NiZr2 (I4/mcm)
functional: r²SCAN
density of states within about 0.4 eV of the Fermi level: 0.948 states/eV per atom

Zr5TiN6 (P-6m2)
functional: GGA-PBEsol
density of states within about 0.4 eV of the Fermi level: 0.292 states/eV per atom

WNbSi4 (Cmmm), neutral antisite Nb on the W sublattice, supercell size: 36 atoms
functional: r²SCAN
density of states within about 0.4 eV of the Fermi level: 0.248 states/eV per atom

NiCoZr2Si4 (Pm), Hf-for-Zr substitution (next to 2 Ni, 7 Si and 4 Zr), 25% Hf substitution
functional: r²SCAN
density of states within about 0.4 eV of the Fermi level: 0.359 states/eV per atom

LiHg3 (P63/mmc), Zn substituting for Li, 1 in 6
functional: GGA-PBEsol
density of states within about 0.4 eV of the Fermi level: 0.261 states/eV per atom

ordered W0.5Mo0.5Si2 (Cmme), neutral W vacancy, supercell size: 36 atoms
functional: GGA-PBEsol
density of states within about 0.4 eV of the Fermi level: 0.141 states/eV per atom

SnAlZr6 (Pm-3), neutral Sn vacancy, supercell size: 32 atoms
functional: GGA-PBEsol
density of states within about 0.4 eV of the Fermi level: 1.200 states/eV per atom

Au3Sc (P6_3/mmc), neutral antisite Au on the Sc sublattice, supercell size: 24 atoms
functional: GGA-PBE
density of states within about 0.4 eV of the Fermi level: 0.483 states/eV per atom

TaMo2ReS8 (Pmm2), Cl substituting for S (next to 1 Mo and 2 Ta), 1 in 16
functional: r2SCAN+D3(BJ)
density of states within about 0.4 eV of the Fermi level: 0.312 states/eV per atom

Nb3Sb (P42/mmc), Ti substituting for Nb (site 2 of 2), under -1.6% of biaxial strain in the (001) plane, 4.17% Ti
functional: GGA-PBEsol
remark: doubtful
density of states within about 0.4 eV of the Fermi level: 0.628 states/eV per atom

Ti2CN (R-3m), neutral antisite C on the N sublattice, supercell size: 28 atoms
functional: revPBE
density of states within about 0.4 eV of the Fermi level: 0.295 states/eV per atom

Ir3V (I4/mmm), neutral antisite Ir on the vanadium sublattice, supercell size: 32 atoms
functional: r²SCAN
density of states within about 0.4 eV of the Fermi level: 0.771 states/eV per atom

Cu3Ni2Co (P3m1)
functional: GGA-PBEsol
density of states within about 0.4 eV of the Fermi level: 0.889 states/eV per atom
spin polarisation near the Fermi level: -43.42 %
largest spin moment on one atom: 1.583 μB

Ti2WHfO8 (Pmm2)
functional: WC
density of states within about 0.4 eV of the Fermi level: 0.137 states/eV per atom

Cu4Hf3Ge2 (P-62m), neutral interstitial C atom, supercell size: 27 atoms
functional: LAK
density of states within about 0.4 eV of the Fermi level: 0.264 states/eV per atom

Tl3Hf4 (P6/mmm)
functional: GGA-PBE
density of states within about 0.4 eV of the Fermi level: 0.378 states/eV per atom

Ni2Sc (Fd-3m), Al-for-Ni substitution, 1 out of 16
functional: GGA-PBEsol
density of states within about 0.4 eV of the Fermi level: 0.743 states/eV per atom

NbVO4 (P2_1/c)
functional: r²SCAN
density of states within about 0.4 eV of the Fermi level: 0.239 states/eV per atom
spin polarisation near the Fermi level: 87.71 %
largest spin moment on one atom: 1.415 μB

InZr2C MAX phase (P6_3/mmc), Zn-for-In substitution, 1 out of 8
functional: GGA-PBEsol
density of states within about 0.4 eV of the Fermi level: 0.407 states/eV per atom

cupric bromide (C2/m), Al-for-Cu substitution, biaxial ε∥ = -0.8% on (001), 8.33% Al
functional: PBE+D3(BJ)
remark: doubtful: the average over energy may be far from the value at the Fermi level itself, and can even change the other way
density of states within about 0.4 eV of the Fermi level: 0.624 states/eV per atom

alpha-nickel monosulfide (P6_3/mmc)
functional: GGA-PBEsol
density of states within about 0.4 eV of the Fermi level: 0.705 states/eV per atom

WHf2ReSe8 (Pmm2)
functional: DFT-LDA
density of states within about 0.4 eV of the Fermi level: 0.436 states/eV per atom

FeLiP (P4/nmm)
functional: GGA-PBEsol
density of states within about 0.4 eV of the Fermi level: 0.492 states/eV per atom

yttrium monobromide (P-3m1)
functional: GGA-PBEsol
density of states within about 0.4 eV of the Fermi level: 1.011 states/eV per atom